First-principles data

With transition-state theory on optB88-vdW//r2SCAN+rVV10 (no better than guessing on published processes), we obtain for the initial uptake of RuO4 after the inhibitor butylphosphonic acid (100 Pa; a layer with a one-molecule gap in each cell wherever it stays, which leaves SiOCH with none) on pristine Cu(111) against a methylated amorphous SiO2 model of SiOCH bearing 2.8 Si-CH3 and 1.4 OH groups per nm² (p_precursor = 10 Pa) (remark: r2SCAN+rVV10 missed its lab check on sticking probabilities; first steps on ideal surfaces, not a film's selectivity; one patch of a glass that a learned potential made; the limits are for a further step that takes 1 s or no time; the slab may have a lower form; this approach missed its lab check on selectivity; uptake on Cu(111) is rough; uptake on SiOCH may be too low) a lower bound on the base-10 logarithm of the uptake rate on Cu(111) relative to SiOCH at 350 °C of 3.3 and an upper limit of log10 of the uptake rate on Cu(111) over that on SiOCH at 350 °C of 5.5.